Simulation summary

compound  space group  case  functional  remark  result
S$_2$SeSn$_2$Te  No. 156  strained +1.12% in shear between [11$\bar{2}$0] and [1$\bar{1}$00]  PBE+D3(BJ)  -  electronic density of states near the Fermi level (within about 0.2 eV) 0.238 states/eV per atom; total energy per atom referenced to zero strain 0.194 meV/atom; shear stress component 0.235 GPa
D022 hafnium trialuminide  -  -  BLYP  -  electronic density of states near the Fermi level (within about 0.2 eV) 0.329 states/eV per atom; Fermi-surface average of v$_F$ 6.472 10⁵ m/s
HfSeTe  No. 156  -  DFT-LDA  -  electronic density of states near the Fermi level (within about 0.2 eV) 0.236 states/eV per atom; Fermi-surface average of v$_F$ 4.258 10⁵ m/s
C49 titanium disilicide  No. 63  +2% strain along the [010] axis, no transverse cell relaxation  DFT (PBE)  -  electronic density of states near the Fermi level (within about 0.2 eV) 0.274 states/eV per atom; total energy per atom referenced to zero strain 3.010 meV/atom; uniaxial tensile stress (negative in compression) 3.601 GPa
AgOTeY  No. 156  -  DFT (PBE)  -  electronic density of states near the Fermi level (within about 0.2 eV) 0.291 states/eV per atom; Fermi-surface average of v$_F$ 2.886 10⁵ m/s
Ge$_7$Si$_2$Sn  No. 160  (0001) in-plane biaxial strain of +1%  DFT (PBE)  doubtful  electronic density of states near the Fermi level (within about 0.2 eV) 0.043 states/eV per atom
CuLaNi$_4$  No. 187  uniaxial [0001] strain of +1.5%  DFT (PBEsol)  -  electronic density of states near the Fermi level (within about 0.2 eV) 0.965 states/eV per atom; spin polarisation near the Fermi level -20.25 %; maximum local spin moment 0.112 Bohr magnetons; total energy per atom referenced to zero strain 2.058 meV/atom; uniaxial tensile stress (negative in compression) 2.954 GPa
vanadium dioxide (VO$_2$)  No. 136  cell parameters taken from SnO$_2$  DFT (PBE)  -  electronic density of states near the Fermi level (within about 0.2 eV) 1.083 states/eV per atom; spin polarisation near the Fermi level 100 %; maximum local spin moment 1.228 Bohr magnetons
Ti2TaVSi4  Pmm2  +1.5% biaxial strain in the (001) plane  DFT (PBE)  -  electronic density of states near the Fermi level (within about 0.2 eV) 0.497 states/eV per atom
CGe$_3$  No. 115  strained +1.2% in shear between [100] and [001]  GFN1-xTB (tight binding)  -  electronic density of states near the Fermi level (within about 0.2 eV) 0.065 states/eV per atom; total energy per atom referenced to zero strain 0.412 meV/atom; shear stress component 0.612 GPa
rock-salt tungsten mononitride  -  -  DFT (PBE)  -  electronic density of states near the Fermi level (within about 0.2 eV) 0.664 states/eV per atom; Fermi-surface average of v$_F$ 8.079 10⁵ m/s; total-energy difference E − E_I4/mmm 409.4 meV/atom
AuSn$_2$  No. 225  cell parameters taken from AuIn$_2$  DFT (PBEsol)  -  electronic density of states near the Fermi level (within about 0.2 eV) 0.498 states/eV per atom; Fermi-surface average of v$_F$ 9.919 10⁵ m/s; C$_{11}$ 137.3 GPa; C$_{12}$ 91.87 GPa; C$_{44}$ -4.87 GPa
C$_3$Ta$_2$Ti  No. 164  uniaxial [0001] strain of -2.4%  rev-vdW-DF2  -  electronic density of states near the Fermi level (within about 0.2 eV) 0.315 states/eV per atom
AlC$_2$Nb  No. 166  -  RPBE  -  electronic density of states near the Fermi level (within about 0.2 eV) 0.183 states/eV per atom; Fermi-surface average of v$_F$ 6.767 10⁵ m/s
Ag$_3$In$_4$  No. 139  (001) in-plane biaxial strain of +3%  PBE+D3(BJ)  -  electronic density of states near the Fermi level (within about 0.2 eV) 0.345 states/eV per atom
indium bismuthide (InBi)  No. 221  -  DFT (PBE)  -  electronic density of states near the Fermi level (within about 0.2 eV) 0.620 states/eV per atom; Fermi-surface average of v$_F$ 10.96 10⁵ m/s; total-energy difference E − E_F$\bar{4}$3m 58.61 meV/atom
bcc copper  -  -  DFT (PBEsol)  -  electronic density of states near the Fermi level (within about 0.2 eV) 0.307 states/eV per atom; Fermi-surface average of v$_F$ 10.85 10⁵ m/s; energy relative to fcc 41.99 meV/atom
Nb4VC5  R-3m  -  DFT (PBEsol)  -  electronic density of states near the Fermi level (within about 0.2 eV) 0.422 states/eV per atom
simple cubic tin  -  -  r2SCAN meta-GGA  doubtful  electronic density of states near the Fermi level (within about 0.2 eV) 0.548 states/eV per atom
NbMoCN  C2  -  DFT-LDA  -  electronic density of states near the Fermi level (within about 0.2 eV) 0.173 states/eV per atom
HfTiNb2N4  P2/m  +0.5% uniaxial strain along [001]  DFT (PBEsol)  -  electronic density of states near the Fermi level (within about 0.2 eV) 0.392 states/eV per atom; total energy per atom referenced to zero strain 0.282 meV/atom; uniaxial tensile stress (negative in compression) 1.829 GPa
BiTi$_3$  No. 194  (0001) in-plane biaxial strain of +1%  AM05  -  electronic density of states near the Fermi level (within about 0.2 eV) 1.602 states/eV per atom
Hf2Ti3N5  R-3m  -  TPSS  -  electronic density of states near the Fermi level (within about 0.2 eV) 0.376 states/eV per atom
Hf$_2$N$_3$Nb  No. 164  -  AM05  -  electronic density of states near the Fermi level (within about 0.2 eV) 0.330 states/eV per atom
IMn$_2$P  No. 156  -  DFT-LDA  not the ground state  electronic density of states near the Fermi level (within about 0.2 eV) 1.226 states/eV per atom; Fermi-surface average of v$_F$ 1.463 10⁵ m/s; spin polarisation near the Fermi level -61.66 %; maximum local spin moment 3.940 Bohr magnetons
PbAg4Sb2  R-3m  -  vdW-DF-C09  -  electronic density of states near the Fermi level (within about 0.2 eV) 0.233 states/eV per atom
tungsten phosphide (WP)  No. 194  -  DFT (PBE)  -  electronic density of states near the Fermi level (within about 0.2 eV) 0.389 states/eV per atom; Fermi-surface average of v$_F$ 6.638 10⁵ m/s; energy per atom referenced to the WC-type structure 67.89 meV/atom
Ag6O2ClI  P4/mmm  -  r2SCAN meta-GGA  doubtful  electronic density of states near the Fermi level (within about 0.2 eV) 0.045 states/eV per atom
bcc vanadium  -  2.5 GPa  SCAN  -  electronic density of states near the Fermi level (within about 0.2 eV) 1.668 states/eV per atom; Fermi-surface average of v$_F$ 4.157 10⁵ m/s
N$_3$Nb$_2$V  No. 164  6 GPa  DFT (PBE)  -  electronic density of states near the Fermi level (within about 0.2 eV) 0.586 states/eV per atom
Ru$_2$Si$_2$SrZr  No. 99  -  DFT (PBE)  -  electronic density of states near the Fermi level (within about 0.2 eV) 0.793 states/eV per atom
Al$_6$NbTi  No. 12  (100) in-plane biaxial strain of -3.6%  RPBE  -  electronic density of states near the Fermi level (within about 0.2 eV) 0.279 states/eV per atom